{"compound": "Al5TaTi2", "space_group": "P4/mmm", "system": "neutral tantalum-on-titanium antisite (Ta_{Ti}) (next to 12 Al), 32 atoms per supercell", "method": "DFT (PBEsol)", "electronic density of states near the Fermi level (within about 0.4 eV) [states/eV per atom]": 0.503}
{"compound": "SnCdZnO4", "space_group": "Pmc21", "method": "RPBE", "reciprocal of the direction-averaged inverse hole effective mass [mₑ]": 1.849}
{"compound": "AgLi", "space_group": "P3m1", "system": "neutral silver vacancy defect (Vac_{Ag}) (site 1 of 2), 36 atoms per supercell", "method": "BLYP", "electronic density of states near the Fermi level (within about 0.4 eV) [states/eV per atom]": 0.341}
{"compound": "Zr2Ti2CN3", "space_group": "R-3m", "system": "H substituting for N (next to 3 Ti and 3 Zr), 1 in 12", "method": "r2SCAN meta-GGA", "electronic density of states near the Fermi level (within about 0.4 eV) [states/eV per atom]": 0.322}
{"compound": "ZnGeNAs", "space_group": "P3m1", "system": "neutral As-on-Ge antisite, 36-atom cell, from the pure elements", "method": "SevenNet-0 (machine-learned potential)", "ΔE_f [eV]": 0.38}
{"compound": "GePb2", "space_group": "I-4m2", "system": "(100) surface, thickness t = 7.0 Å", "method": "DFT (PBE)", "surface formation energy [J/m²]": 0.32}
{"compound": "Heusler SnMnNi2", "system": "(110) surface, thickness t = 4.3 Å", "method": "DFT (PBE)", "electronic density of states near the Fermi level (within about 0.2 eV) [states/eV per atom]": 0.795, "degree of spin polarisation around E_F [%]": -15.46}
{"compound": "orthorhombic InS", "space_group": "Pnnm", "system": "(010) surface, 21.4 Å film", "method": "PW91", "remark": "doubtful: it includes the strain energy of another functional's geometry", "surface formation energy [J/m²]": 0.62}
{"compound": "CdSnSiGeO7", "space_group": "P1", "method": "r2SCAN meta-GGA", "remark": "doubtful: it includes the strain energy of another functional's geometry", "formation enthalpy [eV per atom]": -2.09}
{"compound": "NbMnP2", "space_group": "P-3m1", "system": "(10-10) surface, thickness t = 5.7 Å", "method": "DFT (PBE)", "surface formation energy [J/m²]": 1.38}
{"compound": "ordered GeSe0.5Te0.5", "space_group": "P21/m", "system": "2D form, 2L", "method": "rev-vdW-DF2", "remark": "doubtful: the cells may differ in a second way, such as a distortion that only some of them made, so their differences needn't come from the stated change", "separation of the outermost nuclei along the surface normal [Å]": 20.54, "average interlayer spacing [Å]": 11.81}
{"compound": "MoW2S5Se", "space_group": "Cm", "system": "2D form, 2L", "method": "DFT (PBE)", "remark": "doubtful", "E_vac − E_CBM [eV]": 4.24}
{"compound": "Sn2GeN4", "space_group": "I-42d", "method": "DFT (PBEsol)", "incompressibility [GPa]": 106}
{"compound": "TiSnSrBaO6", "space_group": "F-43m", "method": "WC", "remark": "doubtful: it includes the strain energy of another functional's geometry", "enthalpy of mixing ΔH_mix from the Fm-3m end members Ba2SnTiO6 and Sr2SnTiO6 [meV atom⁻¹]": 5.157}
{"compound": "Mo2SSe3", "space_group": "P3m1", "system": "Sb substituting for Se (site 2 of 3), 1 in 12", "method": "rev-vdW-DF2", "substitution energy E_sub [eV]": 1.83}
{"compound": "Hf3S5Se", "space_group": "R3", "method": "r2SCAN meta-GGA", "CBM effective mass [mₑ]": 0.59}
{"compound": "AlGaNAs", "space_group": "P3m1", "system": "neutral aluminum vacancy defect (Vac_{Al}), relative to the pure elements, supercell of 36 atoms", "method": "DFT (PBE)", "ΔE_f [eV]": 0.42}
{"compound": "Ti", "system": "(0001) slab, thickness ≈ 9 Å, Ta substituted for the outermost Ti", "method": "DFT (PBE)", "mean nearest-neighbour distance [Å]": 2.875, "separation of the outermost nuclei along the surface normal [Å]": 7.022, "separation between a replacement atom and the closest atom in the rest of the thin film [Å]": 2.875}
{"compound": "Ga2AsSb", "space_group": "Cm", "method": "r2SCAN meta-GGA", "electronic density of states near the Fermi level (within about 0.4 eV) [states/eV per atom]": 0.033}
{"compound": "zinc-blende AlAs", "space_group": "F-43m", "system": "neutral aluminum vacancy defect (Vac_{Al}), 32-atom supercell, Al-rich conditions", "method": "LAK", "remark": "doubtful: it includes the strain energy of another functional's geometry", "ΔE_f [eV]": 4.50}
{"compound": "Cu6Ca2P5", "space_group": "I4/mmm", "method": "r2SCAN+rVV10", "electronic density of states near the Fermi level (within about 0.4 eV) [states/eV per atom]": 0.189}
{"compound": "CdRbBr3", "space_group": "Pm-3m", "method": "DFT (PBEsol)", "remark": "doubtful", "reciprocal of the direction-averaged inverse hole effective mass [mₑ]": 0.455}
{"compound": "Zr", "space_group": "Fm-3m", "system": "(001) surface, thickness t = 9.1 Å", "method": "r2SCAN meta-GGA", "electronic density of states near the Fermi level (within about 0.2 eV) [states/eV per atom]": 1.977}
{"compound": "NbTiGe4", "space_group": "F222", "method": "PW91", "electronic density of states near the Fermi level (within about 0.2 eV) [states/eV per atom]": 0.333}
{"compound": "ZnCdPF", "space_group": "P-6m2", "system": "(11-20) surface, thickness t = 4.0 Å", "method": "DFT-LDA", "E_vac − E_CBM [eV]": 4.25}
{"compound": "MnFe6", "space_group": "C2/m", "method": "DFT (PBEsol)", "remark": "doubtful", "separation of the closest pair of atoms [Å]": 2.411}
{"compound": "ordered Ta0.25Nb0.75", "space_group": "Fm-3m", "system": "(110) surface, thickness t = 6.9 Å", "method": "DFT (PBE)", "electronic density of states near the Fermi level (within about 0.2 eV) [states/eV per atom]": 1.325}
{"compound": "HfNb2TaC3", "space_group": "R3m", "system": "neutral carbon vacancy defect (Vac_{C}) (next to 3 Hf and 3 Ta), 28 atoms per supercell", "method": "DFT (PBE)", "avg. 1NN radial relaxation around the defect (+ outward, − inward) [Å]": 0.054, "maximum host-atom displacement Δr_max [Å]": 0.083}
{"compound": "GeSi7", "space_group": "R3", "system": "neutral Ge vacancy, 32-atom cell", "method": "DFT (PBEsol)", "avg. 1NN radial relaxation around the defect (+ outward, − inward) [Å]": -0.464, "maximum host-atom displacement Δr_max [Å]": 1.186}
{"compound": "Ti4FeCo3", "space_group": "Im-3m", "method": "EAM (force field)", "cell volume per atom [Å^3/atom]": 14.1}
{"compound": "Zr2La2O7 pyrochlore", "system": "nitrogen substituting for oxygen (N_{O}) (next to 4 La), site fraction 1/28", "method": "revPBE", "calculated largest E_g near the Fermi energy [eV]": 3.745, "calculated occupied-unoccupied gap [eV]": 0.000}
{"compound": "Cr3InO4Cl4", "space_group": "Fmm2", "system": "2D form, 2L", "method": "rev-vdW-DF2", "reciprocal of the direction-averaged inverse hole effective mass [mₑ]": 0.836, "largest on-site spin moment [μB]": 2.850}